MgBeSi2P4 (space group I-4)
functional: DFT (r2SCAN)
mean on site force constant (Mg): 134 N/m
mean on site force constant (Be): 109 N/m
mean on site force constant (Si): 243 N/m
mean on site force constant (P): 202 N/m

SrYO(BO3) (space group Pnma)
functional: DFT (r2SCAN)
mean on site force constant (Sr): 138 N/m
mean on site force constant (Y): 244 N/m
mean on site force constant (B): 595 N/m
mean on site force constant (O): 262 N/m

NaBa2IO6 (space group Fm-3m)
functional: DFT (r2SCAN)
mean on site force constant (Na): 78 N/m
mean on site force constant (Ba): 92 N/m
mean on site force constant (I): 909 N/m
mean on site force constant (O): 202 N/m

K3GdSi2O7 (space group P63/mcm)
functional: DFT (r2SCAN)
mean on site force constant (K): 39 N/m
mean on site force constant (Gd): 257 N/m
mean on site force constant (Si): 741 N/m
mean on site force constant (O): 276 N/m

MgAlO(PO4) (space group P21/c, no. 14)
functional: DFT (r2SCAN)
mean on site force constant (Mg): 169 N/m
mean on site force constant (Al): 478 N/m
mean on site force constant (P): 1067 N/m
mean on site force constant (O): 370 N/m

Na4TiO4 (space group P-1, no. 2)
functional: DFT (r2SCAN)
mean on site force constant (Na): 63 N/m
mean on site force constant (Ti): 594 N/m
mean on site force constant (O): 185 N/m

PtSiSb (space group Pbca)
functional: DFT (r2SCAN)
mean on site force constant (Pt): 226 N/m
mean on site force constant (Si): 180 N/m
mean on site force constant (Sb): 173 N/m

CaRhIn (space group Pnma, no. 62)
functional: DFT (r2SCAN)
mean on site force constant (Ca): 62 N/m
mean on site force constant (Rh): 85 N/m
mean on site force constant (In): 106 N/m

Sr2GaTaO6 (space group C2/m, no. 12)
functional: DFT (r2SCAN)
mean on site force constant (Sr): 104 N/m
mean on site force constant (Ga): 265 N/m
mean on site force constant (Ta): 538 N/m
mean on site force constant (O): 203 N/m

CoGaV3Se8 (space group R3m, no. 160)
functional: DFT (r2SCAN)
mean on site force constant (Co): 120 N/m
mean on site force constant (Ga): 150 N/m
mean on site force constant (V): 179 N/m
mean on site force constant (Se): 134 N/m

Pr2ZrS5 (space group Pnma)
functional: DFT (r2SCAN)
mean on site force constant (Pr): 126 N/m
mean on site force constant (Zr): 177 N/m
mean on site force constant (S): 115 N/m

Sc2HfS5 (space group Cmcm, no. 63)
functional: DFT (r2SCAN)
mean on site force constant (Sc): 136 N/m
mean on site force constant (Hf): 183 N/m
mean on site force constant (S): 125 N/m

AgInSnTe4 (space group I-4, no. 82)
functional: r²SCAN+rVV10
mean on site force constant (Ag): 48 N/m
mean on site force constant (In): 109 N/m
mean on site force constant (Sn): 150 N/m
mean on site force constant (Te): 96 N/m

BaDyFe4O7 (space group P1, no. 1)
functional: r²SCAN+U
mean on site force constant (Ba): 82 N/m
mean on site force constant (Dy): 216 N/m
mean on site force constant (Fe): 198 N/m
mean on site force constant (O): 166 N/m

RbHoO2 (space group R-3m, no. 166)
functional: DFT (r2SCAN)
mean on site force constant (Rb): 55 N/m
mean on site force constant (Ho): 231 N/m
mean on site force constant (O): 130 N/m

K2BiInI6 (space group R3, no. 146)
functional: r²SCAN+rVV10
mean on site force constant (K): 21 N/m
mean on site force constant (Bi): 89 N/m
mean on site force constant (In): 27 N/m
mean on site force constant (I): 32 N/m

Ba3SiS5 (space group I4/mcm, no. 140)
functional: r²SCAN+rVV10
mean on site force constant (Ba): 66 N/m
mean on site force constant (Si): 319 N/m
mean on site force constant (S): 115 N/m

Er(SeO3)Cl (space group Pnma, no. 62)
functional: DFT (r2SCAN)
mean on site force constant (Er): 224 N/m
mean on site force constant (Se): 548 N/m
mean on site force constant (Cl): 57 N/m
mean on site force constant (O): 244 N/m

TlBe2(BO3)F2 (space group R32)
functional: DFT (r2SCAN)
mean on site force constant (Tl): 29 N/m
mean on site force constant (Be): 284 N/m
mean on site force constant (B): 682 N/m
mean on site force constant (O): 421 N/m
mean on site force constant (F): 114 N/m

SrCaCoF7 (space group Pnma, no. 62)
functional: r²SCAN+U
mean on site force constant (Sr): 126 N/m
mean on site force constant (Ca): 140 N/m
mean on site force constant (Co): 374 N/m
mean on site force constant (F): 106 N/m

La4MnOS6 (space group P63mc, no. 186)
functional: DFT (r2SCAN)
mean on site force constant (La): 130 N/m
mean on site force constant (Mn): 67 N/m
mean on site force constant (O): 120 N/m
mean on site force constant (S): 89 N/m

Nd2Ta2O7Cl2 (space group C2/m, no. 12)
functional: DFT (r2SCAN)
mean on site force constant (Nd): 199 N/m
mean on site force constant (Ta): 511 N/m
mean on site force constant (O): 215 N/m
mean on site force constant (Cl): 84 N/m

Fe2GeO4 (space group I41/a, no. 88)
functional: r²SCAN+U
mean on site force constant (Fe): 167 N/m
mean on site force constant (Ge): 514 N/m
mean on site force constant (O): 218 N/m

Ag2HgGeTe2S2 (space group C2, no. 5)
functional: r²SCAN+rVV10
mean on site force constant (Ag): 50 N/m
mean on site force constant (Hg): 58 N/m
mean on site force constant (Ge): 193 N/m
mean on site force constant (Te): 110 N/m
mean on site force constant (S): 124 N/m

Cu2SnTe3 (space group Imm2, no. 44)
functional: r²SCAN+rVV10
mean on site force constant (Cu): 70 N/m
mean on site force constant (Sn): 133 N/m
mean on site force constant (Te): 119 N/m

NbOBr2 (space group C2)
functional: r²SCAN+rVV10
mean on site force constant (Nb): 332 N/m
mean on site force constant (O): 201 N/m
mean on site force constant (Br): 99 N/m

Ti2Ni2GeSb (space group I-42d, no. 122)
functional: DFT (r2SCAN)
mean on site force constant (Ti): 147 N/m
mean on site force constant (Ni): 144 N/m
mean on site force constant (Ge): 147 N/m
mean on site force constant (Sb): 203 N/m

Mg5Ni3O8 (space group R-3m)
functional: r²SCAN+U
mean on site force constant (Mg): 188 N/m
mean on site force constant (Ni): 206 N/m
mean on site force constant (O): 194 N/m

SrCa2WN4 (space group Pmn21, no. 31)
functional: DFT (r2SCAN)
mean on site force constant (Sr): 123 N/m
mean on site force constant (Ca): 140 N/m
mean on site force constant (W): 765 N/m
mean on site force constant (N): 240 N/m

Ag2GeF6 (space group P21/c, no. 14)
functional: DFT (r2SCAN)
mean on site force constant (Ag): 51 N/m
mean on site force constant (Ge): 584 N/m
mean on site force constant (F): 145 N/m

Sr3In(BO3)3 (space group R-3, no. 148)
functional: DFT (r2SCAN)
mean on site force constant (Sr): 115 N/m
mean on site force constant (In): 281 N/m
mean on site force constant (B): 618 N/m
mean on site force constant (O): 301 N/m

Ca3EuBr8 (space group R-3m, no. 166)
functional: r²SCAN+rVV10
mean on site force constant (Ca): 82 N/m
mean on site force constant (Eu): 90 N/m
mean on site force constant (Br): 53 N/m